Calculated properties

MoY6Sb2 (space group P-62m), (10-10) face, t_film = 21.0 Å
functional: LDA
vacuum work function: 3.21 eV

InSb5Se4Te5 (space group Cm), two-dimensional crystal, layer count 1
functional: rVV10
remark: doubtful
valence band maximum below the vacuum level: 5.18 eV

CoUSr2O6 (space group Fm-3m)
functional: r²SCAN
remark: doubtful
calculated energy gap: 0.00 eV

BaAsF (space group C2/m), (010) face, t_film = 4.5 Å
functional: vdW-DF3-opt1
remark: doubtful: it includes the strain energy of another functional's geometry
surface energy γ: 0.46 J m-2

MoY3C3 (space group Cmcm), neutral Mo vacancy, 28-site supercell, all Δμ = 0 relative to the elemental phases
functional: GGA-PBEsol
ΔE_f: 5.40 eV

Al5N3As2 (space group C2)
functional: MS2
remark: doubtful: it includes the strain energy of another functional's geometry
formation enthalpy: -0.91 eV/atom

Ge (germanium), substitutional Pt, 1 out of 32
functional: r²SCAN+rVV10
calculated electronic gap between occupied and empty levels: 0.000 eV

GaIr2Y5 (space group Fmmm), Sn incorporated on the Ga sublattice, 1 out of 4
functional: HSE
average DOS within approximately ±0.4 eV of the Fermi level: 0.764 states/eV per atom

NiCO3 (space group R-3c), neutral O interstitial, 40-atom cell
functional: LAK
remark: not the ground state
calculated widest band gap in the vicinity of the Fermi level: 2.339 eV
calculated electronic gap between occupied and empty levels: 2.339 eV

ZnHg2STe2 (space group I-4m2), (100) face, t_film = 4.3 Å
functional: mBEEF
remark: doubtful: it includes the strain energy of another functional's geometry
surface energy γ: 0.12 J m-2

TaCaNO2 (space group I4/mcm), (100) face, t_film = 5.4 Å
functional: GGA-PBEsol
valence band maximum below the vacuum level: 5.08 eV

RbCrSe2 (space group P-3m1)
functional: SevenNet-0 (machine-learned potential)
formation enthalpy: -0.81 eV/atom

GaIn5As4Sb2 (space group Pmm2), Sn incorporated on the In sublattice (site 1 of 5), 1 out of 10
functional: AM05
remark: doubtful: it includes the strain energy of another functional's geometry
ΔE_sub: 0.63 eV

LaVO4 (space group I41/a), (001) surface, 8.9 Å film
functional: HISS+SOC
valence band maximum below the vacuum level: 8.47 eV

H3SeBr (space group R3m)
functional: HSE06+D3
elastic stiffness coefficient c44: 9.73 GPa
Poisson's ratio (Hill): 0.272

ZrIn3 (space group I4/mmm), neutral Zr vacancy, 36-atom cell, In-rich
functional: GGA-PBEsol
ΔE_f: 0.55 eV

B2 uranium monoantimonide, (110) face, t_film = 13.0 Å
functional: GGA-PBEsol
vacuum work function: 3.84 eV

PtGeTe (space group Pca21), (010) face, t_film = 12.6 Å
functional: r²SCAN+rVV10
remark: doubtful: it includes the strain energy of another functional's geometry
surface energy γ: 0.83 J m-2

Pd14TiZr (space group P4/mmm), neutral Pd vacancy (site 2 of 5), 32-atom simulation cell
functional: r²SCAN-L
average DOS within approximately ±0.4 eV of the Fermi level: 0.962 states/eV per atom

CuMg2As2O8 (space group P-1), (001) face, t_film = 6.2 Å
functional: GGA-PBEsol
surface energy γ: 0.42 J m-2

PtCoSi2 (space group P21)
functional: r²SCAN
mean atomic volume: 12.5 Å³ per atom

Al2Ta5TiC4 (space group P-3m1), Si incorporated on the C sublattice (next to 3 Ta and 3 Ti), with 6.25% silicon
functional: r²SCAN+SOC
average DOS within approximately ±0.4 eV of the Fermi level: 0.244 states/eV per atom

ZrLa3Sb5 (space group P63/mcm)
functional: GGA-PBEsol
average DOS within approximately ±0.4 eV of the Fermi level: 0.332 states/eV per atom

Al2Au8Y (space group C2/m), Zr incorporated on the Y sublattice, 1 out of 4
functional: r²SCAN+SOC
remark: doubtful: it includes the strain energy of another functional's geometry
ΔE_sub: 1.41 eV

LaTaO4 (lanthanum orthotantalate) (space group I41/a), (101) face, t_film = 4.9 Å
functional: r²SCAN
calculated direct gap E_g,dir: 4.845 eV

Cu8ZrMg3 (space group P3m1), Zn incorporated on the Cu sublattice (site 1 of 4), 1 out of 24
functional: r²SCAN
ΔE_sub: -0.29 eV

AgGePS (space group R3m)
functional: r²SCAN
unit cell dimension a: 3.817 Å
unit cell dimension c: 20.35 Å
density ρ: 4.725 g/cm3
nearest-neighbor distance averaged over all atoms: 2.268 Å
mean bond length at the Ag site for 4-fold coordination: 2.500 Å

Mn3RuS6 (space group R-3), neutral interstitial H, 30-site supercell, all Δμ = 0 relative to the elemental phases
functional: r²SCAN
remark: not the ground state; doubtful
ΔE_f: 0.18 eV

In6ScY (space group P4/mmm)
functional: HSE
average DOS within approximately ±0.4 eV of the Fermi level: 0.372 states/eV per atom

AgLi2AsSe3S (space group Cm)
functional: GGA-PBEsol
mean atomic volume: 22.5 Å³ per atom

Ba2YZrO6 (space group C2/m), neutral O vacancy (5-fold site), 30-atom cell, from the pure elements
functional: r²SCAN
ΔE_f: -0.17 eV

SrO2 (space group Immm), (100) surface, 6.3 Å film
functional: optB88-vdW
electron affinity χ: 1.58 eV